Compound  Symmetry  System  Method  Remark  Result
a-SiO$_{2}$ slab with 4.1 surface OH per nm²  -  reaction O-[C3H9Si]* + ZrCl4 → O-ZrCl3* + [C3H9Si]Cl at a full inhibitor layer of (dimethylamino)trimethylsilane (bound by SiMe3(NMe2) + H* → SiC3H9* + C2H7N; 2.8 per nm²), less one molecule per cell,, 10 Pa gas pressure, 1.45 nm² cell  transition-state theory on optB88-vdW//r2SCAN+rVV10  not checked against measurements; one patch of a glass that a learned potential made; the slab has a lower form; with estimated vibrations  log10(r$_{net}$ / s⁻¹) per site at 150 °C, competing reactions neglected -8.5; log10(r$_{net}$ / s⁻¹) per site at 250 °C, competing reactions neglected -6.9; log10(r$_{net}$ / s⁻¹) per site at 350 °C, competing reactions neglected -5.8
clean Ru(0001)  -  ordered monolayer of the amine C6H7N (R-NH2 → RNH2*, R = phenyl), 4.54 molecules/nm², 2 per cell  optB88-vdW on rev-vdW-DF2 geometries  not checked against measurements; not every molecule is bonded to the surface  grafting energy per molecule from the vapour onto the ungrafted surface (favourable when negative) -1.19 eV
gaseous tetraisopropoxozirconium (Zr(OiPr)4)  -  C atom (bonded to H, O and 2 C; one of 4 alike), isolated, in vacuum  RPBE ΔSCF on r2SCAN+rVV10 geometries  its lab check passed, but lacked some of these elements  C 1s BE (vs. E$_{vac}$, one-point calibration to experiment) 291.61 eV; C 1s core-level shift with respect to C bound to 4 H atoms in gaseous CH$_{4}$ 0.77 eV
N on O's site in amorphous Ga-Zn oxide (Ga:Zn = 1:5)  -  mean over sites  HSE06 (relaxed in HSE06)  a learned potential made the glass; not checked against measurements, and a related check on crystals missed; the RPA puts such levels lower in energy  (+/-) charge transition level below the CBM 1.10 eV
zinc-blende indium(III) arsenide  F$\bar{4}$3m  tin dopant on an indium site, +1 charge state, 1 × 10²⁰ defects per cm³, excluding phonon scattering by free carriers  HSE06 (partly with r2SCAN force constants) + T-matrix and Boltzmann transport  the same calculation in r2SCAN missed its lab check on dopants that give free carriers; the defect's scattering is probably a little low  lattice thermal conductivity κ$_{L}$ at room temperature for a boundary mean free path of 20 nm 3.31 W m-1 K-1; lattice thermal conductivity κ$_{L}$ at room temperature for a boundary mean free path of 100 nm 7.59 W m-1 K-1; lattice thermal conductivity κ$_{L}$ at room temperature for a boundary mean free path of 1000 nm 16.5 W m-1 K-1
gaseous SiH2Br⁻  -  singlet, anion of: bromosilyl radical  ωB97X-D3(BJ)  -  zero-point vibrational energy (ZPVE) 0.410 eV
clean Si(001)-2×1  -  band of the rock of SiH3 bonded to Sn (2 modes per cell) at the reacting site after the step SiH4(g) → SiH3* + H* (at the two atoms of one dimer (bare Si and bare Sn)), 2.4 nm² cell  r2SCAN+rVV10  the product may have lower forms  ω$_{harm}$ (intensity-weighted mean) 477 cm⁻¹; harmonic frequency with H replaced by D 354 cm⁻¹
amorphous InGaZnO$_{4}$ quenched at 3 K/ps  -  O atom (neighbours Ga at 1.88 Å (which has 4 O), In at 2.19 Å (7 O), In at 2.19 Å (6 O); 3.26 Å from the defect) at an O vacancy holding one H (charge +1; as H on metal; the missing O was bonded to 2 Ga and 1 Zn; nearest metals Ga at 1.7 Å, Zn at 1.8 Å, Ga at 2.1 Å, Zn at 3.6 Å and In at 3.6 Å)  HSE06 on r2SCAN geometries  such values missed their lab check; a learned potential made the glass; includes a lasting rearrangement of the glass  nuclear quadrupole coupling constant C_Q of ¹⁷O 1.96 MHz; quadrupolar asymmetry 0.63
reaction SiClOC(CH3)(CHC(CH3)(O))* → acac* + SiCl* on Sc/Si-terminated ScSi(010) (axes c < a < b)  -  acac: acetylacetonate  harmonic transition-state theory on RPBE//rev-vdW-DF2  the program warned about an electronic state; a bond is so stretched that an adsorbate may be little more than its pieces; the path may rise further; only an estimate, as no saddle converged; further bonds break past the saddle  log₁₀(k_−1/s⁻¹), reverse step, per site with θ = 1 for each reacting adsorbate, T = 300 °C 4.3
free-standing HfO$_{2}$ slab (parent phase: monoclinic P21/c, orientation: ($\bar{1}$11), cation layers: 6)  -  Lu-doped in the top cation layer, 2 Lu on Hf sites and 1 oxygen vacancy per 44 Å², unpassivated  LDA on r2SCAN+rVV10 geometries  not checked against measurements  solution energy (taking up bixbyite Lu2O3 and giving off monoclinic HfO2) -0.194 eV per Lu; Δ(E$_{vac}$,near − E$_{vac}$,far) on doping (faces near to and far from the dopants) -0.86 eV
clean W(110)  -  reaction Mo(NtBu)2(NMe2)2 → Mo(NtBu)(NMe2)2* + NtBu* (Mo(NtBu)2(NMe2)2 = bis(tert-butylimido)bis(dimethylamido)molybdenum) at a full inhibitor layer of aniline (bound by aniline → C6H6N* + ½ H2; 2.0 per nm²), 10 Pa gas pressure, 1.48 nm² cell  transition-state theory on optB88-vdW//r2SCAN+rVV10  not checked against measurements; an unconfirmed saddle; with estimated vibrations  log10(r$_{net}$ / s⁻¹) per site at 150 °C, competing reactions neglected -21.3; log10(r$_{net}$ / s⁻¹) per site at 250 °C, competing reactions neglected -18.5; log10(r$_{net}$ / s⁻¹) per site at 350 °C, competing reactions neglected -16.6
clean Mo(110)  -  tetrakis(dimethylamido)hafnium adsorbed on a full inhibitor layer of butanal (bound by butanal → C4H7O* + ½ H2; 5.9 per nm²), less one molecule per cell,, 1.54 nm² supercell  transition-state theory on r2SCAN+rVV10  not checked against measurements; with estimated vibrations  Arrhenius activation energy of molecular desorption at 250 °C 0.66 eV; log₁₀ of the Arrhenius prefactor for desorption of the intact molecule, in s⁻¹, at 250 °C 19.1; log10 of the rate coefficient for molecular desorption in s⁻¹ at 150 °C 11.3; log10 of the rate coefficient for molecular desorption in s⁻¹ at 250 °C 12.8
monoclinic HfO2  P21/c  S on O's site, on the O site with 3 Hf neighbours at a mean 2.08 Å, net spin 0 μB at charge +8 and 1 μB at charge +7  DFT-r2SCAN  it has rearranged away from the named sites; the same atoms are lower as another defect; one charge is never the lowest (negative U); an unsure charge correction; the carrier changes its orbital on the way; one vibration describes it poorly; the host also self-traps holes; from an extrapolated curve; such barriers missed their lab check, and real ones can be far lower  Marcus barrier for hole capture in charge state +7 0.56 eV
(001) surface of non-polar orthorhombic (Pbcn) Hf0.5Zr0.5O2  -  with water at a chemical potential of -1.0 eV from a free molecule's energy at 0 K, lowest termination found  r2SCAN+rVV10  this method missed its lab check  surface energy 0.93 J/m²
gas-phase electron-impact dissociative ionization e + W(CO)$_{5}$(N$_{2}$) → W(CO)$_{5}$⁺ + N$_{2}$ + 2e  -  -  PBE0-D3(BJ)//ωB97X-D3(BJ)  not checked against measurements  thermochemical threshold E$_{th}$(0 K) 9.42 eV
H-transfer step CH$_{3}$CH$_{2}$OH(ad) + hfac(ad) → CH$_{3}$CH$_{2}$O(ad) + hfacH(ad) on the (111) facet of Ir  -  Hhfac: hexafluoroacetylacetone (enol), hfac: hexafluoroacetylacetonate  harmonic transition-state theory on optB88-vdW//rev-vdW-DF2  the same calculation in rev-vdW-DF2 missed its lab check on barriers; a lower minimum lies just before the saddle  base-10 logarithm of the per-site forward rate constant in s⁻¹ at 200 °C and unit coverages 11.2; base-10 logarithm of the per-site forward rate constant in s⁻¹ at 300 °C and unit coverages 11.5; base-10 logarithm of the per-site forward rate constant in s⁻¹ at 400 °C and unit coverages 11.7
the fcc Ir(111) / 4 atomic planes of rock-salt ZrN(001) / fcc Ir(111) junction  -  listed from the bottom up, matched at 5:3:5 surface cells, strained by up to 1.8%, each crystal's close-packed rows turned from the last one's by 14° then 14°, the two leads aligned  DFT-r2SCAN  an idealized interface  interlayer distance from the ZrN to the overlying Ir 2.69 Å; nearest-neighbor N-Ir distance (shortest) across the upper ZrN/Ir interface 3.20 Å; nearest-neighbor Zr-Ir distance (shortest) across the upper ZrN/Ir interface 2.69 Å
vacancy-compensated Gd-doped Pca2₁ ZrO$_{2}$, Gd on 6.25% of cation sites and vacancies on 1.56% of O sites  -  zero external stress, one Zr$_{30}$Gd$_{2}$O$_{63}$ SQS supercell, one domain, index 1 for the long axis and 3 for the polar axis, pointing along P relative to fluorite  r2SCAN+rVV10  not checked against measurements  elastic constant C$_{44}$ 75 GPa; elastic constant C$_{55}$ 76 GPa; elastic constant C$_{66}$ 110 GPa
beta-silicon nitride  P6$_{3}$/m  phosphorus-carbon pair (P$_\text{Si}$–C$_\text{N}$), charge +1, spin 1/2, on the N site with 3 Si at a mean 1.73 Å, about Cs symmetry, nucleus: N with 3 Si at 1.73 to 1.75 Å, 2.82 Å from the atom with the most spin, mean of 2 alike  PBEsol on HSE06 geometries  -  isotropic part of the nitrogen-14 hyperfine tensor 5.87 MHz; nitrogen-14 anisotropic hyperfine parameter (A∥ − a)/2 4.72 MHz; C$_{Q}$(¹⁴N) -1.53 MHz; spin-up minus spin-down electron count in the atom's Voronoi cell 0.089 electrons
Cu(111) slab with adsorbed atomic B  -  -  rev-vdW-DF2  -  net charge of the adsorbed species by Bader analysis -0.08 e; adsorption-induced work function change at a coverage of one adsorbate per 0.9 nm² 0.08 eV; highest harmonic vibrational frequency of the adsorbate 608 cm⁻¹
the gas-phase dissociation InHF⁻ → InH⁻ + F  -  -  ωB97M-V//ωB97X-D3(BJ)  not checked against measurements  ΔE$_{diss}$(0 K) 5.32 eV
zinc-blende aluminum antimonide  -  arsenic dopant on an aluminum site  r2SCAN+rVV10  -  no. of unpaired e⁻ (charge +2) 0.0; no. of unpaired e⁻ (charge +1) 1; no. of unpaired e⁻ (charge 0) 0.0; local magnetic moment on the As atom in charge state +1, within its PAW sphere 0.07 μB
[Au(NH$_{3}$)(OH)(H$_{2}$O)$_{2}$]2+ cation in aqueous media  -  square-planar coordination, spin singlet  B3LYP-D4/C-PCM with no outer waters  -  highest vibrational wavenumber in the harmonic approximation 3732 cm⁻¹
the reaction SiF3CH3* → SiF2CH3* + F* on Si-terminated Mo3Si(110)  -  -  rev-vdW-DF2  this method missed its lab check  reaction barrier measured from the adsorbed reactant 0.91 eV; E$_{TS}$ − E(gas-phase reactant) 0.59 eV